According to PBE0-D3(BJ)/SMD//B3LYP-D4, the aqueous reaction H3PO4 + [In(OH)3(NH2)]⁻ → NH3 + [P(O)(OH)2(OIn(OH)3)]⁻ (undissociated molecules at 1 mol/L in pure water, no explicit solvent) (remark: checked against only a few measurements) has a ΔG at 25 °C of -114.8 kJ/mol.

According to HSE, Si on Ge's site next to a vacancy of Ge in rutile GeO2 (P42/mnm) (in the lowest form on its migration path) (remark: a rival form or path lies close; not checked against measurements) has an algebraically smallest eigenvalue of P_ij, the elastic dipole tensor, in the -4 charge state with E_F at the valence-band edge (positive if the crystal expands) of 3.7 eV, an elastic dipole P_mid (intermediate eigenvalue, positive for outward expansion of the crystal), charge -4, E_F = VBM of 8.6 eV and a P_1 in the -4 charge state for E_F = E_v (elastic dipole principal values ordered P_1 ≥ P_2 ≥ P_3, positive for dilatation of the crystal) of 13.2 eV.

According to transition-state theory on rev-vdW-DF2//r2SCAN+rVV10 (no better than guessing on published processes), the initial uptake of pentakis(dimethylamido)tantalum after the inhibitor bis(dimethylamino)dimethylsilane (100 Pa; a layer with a one-molecule gap in each cell wherever it stays) on Ru(0001) (clean) vs. a-SiO2 (4.1 OH nm⁻²) (partial pressure of the precursor: 10 Pa) (remark: this method missed its lab check on sticking probabilities; first steps on ideal surfaces, not a film's selectivity; one patch of a glass that a learned potential made; the slab has a lower form; this approach missed its lab check on selectivity; uptake on Ru(0001) may be too high; uptake on SiO2 may be too high) has a decadic logarithm of the uptake rate ratio r(Ru(0001))/r(SiO2) at 150 °C of 0.4 and a decadic logarithm of the uptake rate ratio r(Ru(0001))/r(SiO2) at 250 °C of -0.6.

At the r2SCAN+rVV10 level, an F atom (bonded to Mo, and to Hf of the surface) of intact adsorbed MoF6 on amorphous HfO2 bearing 6.7 OH groups per square nanometer (areal coverage of 0.84 per square nanometer) (remark: one small patch, and a learned potential made the glass; partly dissociated, with a bond stretched by over 18%; a bond of the surface opens) shows an internuclear distance of the fluorine-molybdenum bond of 2.24 Å, an adsorbate–substrate bond distance d(F–Hf) of 2.09 Å and a vertical offset Δz from the highest non-H atom of the pre-adsorption surface of -1.9 Å.

According to r2SCAN molecular dynamics, one impact of a neutral 15 eV Ar atom on single layer of MoS2 (at normal incidence, aiming point 0.1 Å from the center of the largest gap between surface atoms, line of incidence 1.73 and 1.87 Å from two surface S atoms, substrate at 0 K, depths relative to the highest substrate atom, positive into the substrate) (remark: one trajectory, not a mean) has a projectile kinetic energy at 78.1 fs of 2.50 eV, a projectile kinetic energy at 93.9 fs of 4.97 eV, a projectile kinetic energy at 106.7 fs of 5.62 eV and a projectile kinetic energy at 119.1 fs of 5.69 eV.

At the a collision-limit estimate on PBE0-D3(BJ) level, the gas-phase reaction WPhCl5 → WCl5 + Ph (remark: not checked against measurements; spin-orbit coupling is treated only roughly) shows an upper bound on log10(k∞/s⁻¹) at 200 °C of 4.3, an upper bound on log10(k∞/s⁻¹) at 300 °C of 6.9 and an upper bound on log10(k∞/s⁻¹) at 400 °C of 8.7.

At the r2SCAN on r2SCAN+rVV10 geometries level, a C atom (in C10H14IrO4; bonded to O and 2 C; C-O 1.25 Å, C-C 1.42 to 1.51 Å; one of 2 alike) of the adsorbed product of the step O-H* + Ir(acac)3 → O-Ir(acac)2* + Hacac on hydroxylated α-Al2O3(0001), with 15.3 bridging OH per nm² (coverage 0.73 per nm²) (remark: the product may have lower forms) shows a Bader charge on C in the ground state of 0.88 e, a Bader charge on C in the core-hole state, including the charge of the hole of -0.30 e, a change in adsorbate Bader electron population from the ground state to the core-hole state (overestimates electron transfer) of 0.20 and a peak-to-peak variation of the initial-state carbon 1s shift among like atoms of 0.18 eV.

According to r²SCAN, Pca2₁ Hf0.5Zr0.5O2 with 3.12% Ba on cation sites, compensated by vacancies on 1.56% of O sites (biaxially strained (+2%) (001) film, one Zr16Hf15BaO63 special quasi-random supercell, monodomain state, direction 1 the long axis and direction 3 the polar axis, with P measured from fluorite) (remark: not checked against measurements) has a second-order elastic constant C44 of 79 GPa, a second-order elastic constant C55 of 53 GPa and a second-order elastic constant C66 of 89 GPa.

At the r²SCAN level, Cu substituting for Si at the Σ7 (321)[-111] symmetric tilt grain boundary in diamond-cubic Si (substituting on the most compressed Si site, charge 0, one solute atom per 1.66 nm²) (remark: not checked against measurements) shows an energy of the segregated solute minus that of the solute on a substitutional site in bulk Si of -0.81 eV.

According to r2SCAN+rVV10, the reaction WCl5 → WCl4* + Cl* (dissociative adsorption) on bare Ir(111) (1.02 nm² cell) has a TS bond length of the W–Cl bond that is cleaved of 3.01 Å and a lower bound on the imaginary frequency of the transition state of 76 cm⁻¹.

At the LAK on r2SCAN geometries level, a Ga atom (bonded to 5 O; 2.93 Å from the defect) at interstitial H (charge -1; as H on metal; nearest metals Zn at 1.6 Å, In at 2.1 Å, Ga at 2.3 Å, Ga at 2.9 Å and Ga at 3.0 Å) in a-InGaZnO4 (cooling rate 270 K/ps) (remark: such values missed their lab check; a learned potential made the glass; usually not the lowest form at this charge) shows a nuclear quadrupole coupling constant C_Q of ⁷¹Ga of 18.9 MHz.

According to PBE0-D3(BJ)/SMD//B3LYP-D4, the aqueous cleavage of the Ga-N bond of [Ga(OH)3-NH2]⁻ (a cluster model of GaN in an alkali) by F⁻ (3 additional explicit water molecules, 1 M etchant, alternative to the lowest pathway found, incoming group binds to the metal first) (remark: this method missed its lab check; continuum solvation is poor at so high a charge; the metal has fewer neighbors than in many solids, so may react far more easily than its film; the metal may hold too few waters; ωB97M-V's barriers on metals are below measured ones) has a largest free energy barrier at 25 °C measured from the reactants or any preceding minimum of 50.1 kJ/mol.

At the rev-vdW-DF2 level, HfCp(NMe2)3 adsorbed on bare β-Mo2N(001) (non-dissociative adsorption, θ = 0.69 nm⁻²) (remark: the surface is metastable, as it has a lower form) shows a shortest N_ads–Mo_surf bond distance of 2.26 Å.

At the r²SCAN level, Pca2₁ Hf0.5Zr0.5O2 with 6.25% Sb on cation sites, compensated by vacancies on 1.56% of O sites (zero stress, single Hf15Zr15Sb2O63 SQS, lowest-energy unconstrained switching path found, 32 f.u. reversed) (remark: not checked against measurements) shows a polarization switching barrier of 45.1 meV per formula unit.

At the GGA-PBEsol level, rutile TiO2 with 2 Ga for Ti and 2 Cl for O in 8 formula units (lowest arrangement found, stress-free, space group Cm, the ideal rutile cell's axes a ≤ b) (remark: the same calculation in PBEsol on the r2SCAN+rVV10 structure missed its lab check) shows an ion-clamped dielectric constant in the a direction of 5.46, a clamped-ion permittivity along the b axis of 5.46 and an ε_∞ along c of 6.58.

At the r²SCAN level, P42/nmc tetragonal ZrO2, Mg on 6.25% of cation sites, compensating O vacancies on 3.12% of O sites (on a (111) polar-phase template at -2% epitaxial strain, in its own energetically favored orientation, one Zr30Mg2O62 quasirandom configuration) (remark: not checked against measurements) shows a short lattice constant of the pseudocubic cell of 5.087 Å, an intermediate pseudo-cubic cell parameter of 5.095 Å and a longest pseudocubic lattice parameter of 5.175 Å.

At the r2SCAN + a Boltzmann size-effect model level, L12 ScRh3 ((111) single crystal, in-plane transport perpendicular to [10-1], fully diffuse surface scattering (p = 0)) (remark: not checked against measurements; its bulk resistivity comes from a calculation that missed its lab check) shows a square-wire resistivity at 295 K and 5 nm linewidth of 29.2 micro-ohm cm, a square-wire resistivity at 295 K and 10 nm linewidth of 21.6 micro-ohm cm and a square-wire resistivity at 295 K and 20 nm linewidth of 17.7 micro-ohm cm.

At the PBE0-D3(BJ)//ωB97X-D3(BJ) level, gaseous MoCp(NO) (name: (cyclopentadienyl)(nitrosyl)molybdenum) (remark: not checked against measurements) shows a vertical detachment energy (VDE) of the anion of 1.63 eV.

At the GGA-PBEsol level, diffusive transport of nitrogen along the Σ5[001](310) symmetric tilt GB in molybdenum (bcc) (remark: the same calculation in r2SCAN missed its lab check) shows a Q along [001] (formation + migration) of 1.18 eV, a Q along [1-30] (formation + migration) of 1.23 eV, an activation energy in the easiest direction minus the bulk value of 0.39 eV and an effective boundary activation energy with segregation, Q_gb + E_seg, minus the bulk activation energy (lowest-Q direction) of -1.51 eV.

According to r2SCAN+rVV10//rev-vdW-DF2, the reaction Rh(acac)3* → Rh(CH3C(O)CHC(CH2)O)(acac)2* + H* on Rh(111) precovered with 15.9 Si per nm² (1.57 nm² cell, acac: acetylacetonate) (remark: the same calculation in rev-vdW-DF2 missed its lab check on clean surfaces' barriers; the slab's lower magnetic state isn't used) has a transition-state energy relative to the adsorbed reactant of 1.62 eV, an E_a,rev (from separately adsorbed products) of 4.22 eV and a transition-state energy referenced to the vapour-phase reactant of 0.90 eV.

According to r2SCAN+rVV10, RP-structured Sr3Ti2O7 (I4/mmm phase under -0.5% (001) epitaxial strain, Ruddlesden-Popper aristotype axes chosen so that a ≤ b) (remark: this method missed its lab check; r2SCAN+rVV10 missed a lab check of how strain shifts anatase's soft mode) has a soft TO mode frequency for E ∥ a of 140 cm⁻¹, a b-axis soft-mode frequency of 140 cm⁻¹, a c-axis soft-mode frequency of 198 cm⁻¹, a Δε_soft/ε_ion along a of 0.37, a proportion of the ionic dielectric response along b arising from the soft phonon of 0.37 and a fractional soft-mode contribution to ε_ion along c of 0.33.

According to r²SCAN, the 9 O atoms (those within 4 Å of the defect) at an O vacancy (charge +2; the missing O was bonded to 1 Ga and 2 Zn; nearest metals Ga at 1.9 Å, Zn at 2.9 Å, Ga at 2.9 Å, Zn at 3.0 Å and Zn at 3.1 Å) in amorphous oxide of Ga and Zn in the atomic ratio 2:1 (remark: not checked against measurements; a learned potential made the glass; without the cell's charged background, about 0.2 eV higher per unit of positive charge) has an average defect-induced change in the initial-state O 1s binding energy of the same atoms of 0.16 eV.

According to RPBE, a Si_i center in Mo5Si3 (I4/mcm) (remark: the same calculation in r2SCAN missed its lab check on diffusion in compounds) has a migration barrier in the basal plane of 1.18 eV, an activation enthalpy of diffusion perpendicular to c, ΔH_f + ΔH_m, at stoichiometry and 300 °C of 5.86 eV, a c-axis migration barrier of 0.17 eV and an activation energy for diffusion along c (formation + migration), stoichiometric crystal at 300 °C of 4.86 eV.

According to r²SCAN, an In atom (with a share of the trapped electrons; neighbours O at 2.12, 2.12, 2.23, 2.33 and 2.64 Å; nearest metal In at 2.78 Å; 3.52 Å from the defect) at interstitial H (charge -1; as a hydroxyl; nearest metals Zn at 2.5 Å, Ga at 2.5 Å, Zn at 2.5 Å, In at 2.6 Å and In at 2.8 Å) in amorphous oxide with a metal composition of In:Ga:Zn = 3:1:1 (remark: a learned potential made the glass; it may ionize in a larger cell; metals trap two of the electrons, and in HSE06 such forms are almost never as stable as charge +1; includes a lasting rearrangement of the glass) has an additional s electron count in the atom's sphere compared with its defect-free value of 0.12.

At the r2SCAN+rVV10//rev-vdW-DF2 level, P2* -> 2 P* on Al-terminated RuAl(100) (remark: not checked against measurements) shows a reaction energy E_rxn, non-interacting separate adsorbates of -1.29 eV.

At the ωB97M-V//r2SCAN+rVV10 level, the reaction Ru(dmbd)(CO)3 → Ru(dmbd)(CO)2* + CO (neutral ligand's displacement; dmbd = 2,3-dimethylbutadiene) on β-Si3N4(0001) bearing 6.0 NH2 groups and 6.0 NH groups per nm² (A = 1.50 nm² per surface cell) (remark: not checked against measurements) shows an activation barrier relative to the adsorbed state of 1.73 eV, a TS energy vs. separated reactants of 1.12 eV, a barrier for the back reaction out of an intermediate of 1.07 eV and an energetic span δE, max(E_j − E_i) with state j after state i, desorption included of 1.73 eV.

At the GGA-PBEsol level, antipolar orthorhombic (Pbca) ZrO2 with Y on 6.25% of the cation sites and Ta on 6.25% of the cation sites (clamped to the polar phase's (001) plane at -2% biaxial strain, in its own lowest orientation, one quasi-random Zr28Y2Ta2O64 cell) (remark: not checked against measurements) shows a short lattice constant of the pseudocubic cell of 4.957 Å, an intermediate pseudo-cubic cell parameter of 5.155 Å and a longest pseudocubic lattice parameter of 5.256 Å.

According to HSE06 (relaxed in HSE06), a V_O+2H complex in a-Ga2O3 (remark: a learned potential made the glass; not checked against measurements) has a site-to-site standard deviation of the minimum single-hop activation energy for 2 M–H → H2 (q = 0) of 0.22 eV, a SD over sites of the lowest one-hop barrier, H moving among the metal atoms, q = 0 of 0.38 eV and a site-to-site spread (one standard deviation) of the lowest elementary-hop barrier from two metal-coordinated H to one metal-coordinated H plus a hydroxyl in the 0 charge state of 0.35 eV.

According to HSE, a near-interface Si dangling bond with two O and one Si back-bonds at SiO2 on Si(001) (model 2) (0.9 Å into the amorphous SiO2 from interface 1, total charge 0, reaction: Si• + HCl → Si-Cl + H) (remark: one path at one site in one model; not checked against measurements) has a relative energy of the initial state (zero: separated neutral dangling bond and HCl gas molecule) of 0.06 eV, an E_FS relative to neutral DB + HCl(g) of 0.29 eV and an energy of the separated products relative to the separated reactants of 0.27 eV.

At the harmonic transition-state theory on rev-vdW-DF2 level, the reaction SiH4* + Cl* → SiH3* + HCl* on Si-terminated C54-TiSi2(111) precovered with 7.3 Cl per nm² (in-plane cell area 1.36 nm²) (remark: this method missed its lab check on clean surfaces' barriers; the surface itself rearranges; the layer rearranges into a lower form than its reference; an adsorbed state may be short-lived; the layer has a lower arrangement that the search missed; the layer rearranges into a higher form than its reference, and a lower one may exist; may include a further rebuilding of the surface; a lower path may have been missed) shows a log₁₀(k_1/s⁻¹), forward step, per site with θ = 1 for each adsorbed reactant, T = 200 °C of -4.6, a log₁₀(k_1/s⁻¹), forward step, per site with θ = 1 for each adsorbed reactant, T = 300 °C of -2.0, a log₁₀(k_1/s⁻¹), forward step, per site with θ = 1 for each adsorbed reactant, T = 400 °C of -0.1 and a log10 of the site-normalized backward rate constant in s⁻¹ at unit coverages, 300 °C of 2.9.

At the r2SCAN+rVV10 level, the reaction Ge-H* + SiMe3(NMe2) → Ge-SiMe3* + HNMe2 (SiMe3(NMe2) = (dimethylamino)trimethylsilane) on Si0.5Ge0.5(100)-(2×1):H (1 H per dimer atom) (A = 1.22 nm² per cell) (remark: not checked against measurements; one random arrangement of the alloy) shows an energy change of reaction from isolated reactants to adsorbed products of -0.39 eV, a reaction energy including product desorption, relative to the separated reactants of -0.07 eV and an E_des of the gaseous product of 0.31 eV.

At the rev-vdW-DF2 on r2SCAN+rVV10 geometries level, one H2 molecule in SiCO glass without hydrogen (carbon content 9 at.%, represented by Si42C10O64) (at the minimum-energy site of one simulation cell, centre 2.94 Å from the closest atom of the guest-free glass, closest contact H···O = 2.59 Å) (remark: not checked against measurements; the glass is a bond-switching model) shows an energy of solution from the gas phase (negative if energetically favourable) of -0.14 eV.